Calculated properties

tetragonal NbNi2Ru in P4/mmm | r²SCAN | avg. Bader charge (Nb): 1.30 e | avg. Bader charge (Ni): -0.33 e | avg. Bader charge (Ru): -0.63 e
layered perovskite Nd2Ti2O7 | r²SCAN | avg. Bader charge (Nd): 2.25 e | avg. Bader charge (Ti): 2.31 e | avg. Bader charge (O): -1.30 e
BiAuOS in P21 | r²SCAN | avg. Bader charge (Bi): 1.79 e | avg. Bader charge (Au): 0.09 e | avg. Bader charge (O): -1.23 e | avg. Bader charge (S): -0.65 e
NaInF3 in C2/m | r²SCAN | avg. Bader charge (Na): 0.91 e | avg. Bader charge (In): 1.52 e | avg. Bader charge (F): -0.81 e
orthorhombic Ba2Ni3Ga5 in Ibam | r²SCAN | avg. Bader charge (Ba): 1.20 e | avg. Bader charge (Ni): -0.52 e | avg. Bader charge (Ga): -0.17 e
hexagonal Hf in P6/mmm | r²SCAN | avg. Bader charge (Hf): 0.00 e
rhombohedral Cs3Zn2CoF9 in R-3m | r2SCAN+U | avg. Bader charge (Cs): 0.92 e | avg. Bader charge (Zn): 1.50 e | avg. Bader charge (Co): 1.50 e | avg. Bader charge (F): -0.81 e
In4Sb3Se in I-42m | r2SCAN+rVV10 | avg. Bader charge (In): 0.59 e | avg. Bader charge (Sb): -0.51 e | avg. Bader charge (Se): -0.82 e